{"compound": "In3Ga2PSb4", "space_group": "R3m", "method": "r2SCAN+D3(BJ)-ATM+SOC", "remark": "doubtful: it includes the strain energy of another functional's geometry", "formation energy [eV per atom]": -0.2}
{"compound": "Pb1 S1 Sn1 Te1", "space_group": "Cm", "method": "r2SCAN+rVV10", "formation energy [eV per atom]": -0.5}